Simulation summary

1. β-cristobalite SiO2 [I-42d], at 8 GPa: DFT (PBEsol) volume change -23.71 %